Simulation summary

[r2SCAN+U] monoclinic scandium vanadium oxide ScV2O6 [Cm], (010) surface plane, terminated by ScV2O6 over ScV2O6, from the bulk band edges: IP = 6.14 eV
[r2SCAN+rVV10 with HSE06 band edges] α-tin monosulfide [Pnma], sulfur antisite on the tin site (remark: further charges may be stable): zero-phonon line for electron capture in charge state 0 = 0.63 eV, reorganisation energy λ for electron capture by a centre of charge 0 = 1.00 eV
[r2SCAN] La10S19 [P42/n], (101) surface, ending in S (out of LaS) over half a plane of S, La (out of LaS) and LaS, from the bulk band edges: IP = 4.92 eV
[HSE06] cubic yttrium oxide, hydrogen–vacancy complex (H_i–Va_O): net spin moment at charge +3 = 0 Bohr magnetons, net spin moment at charge -1 = 0 Bohr magnetons, net spin moment at charge -2 = 1 Bohr magnetons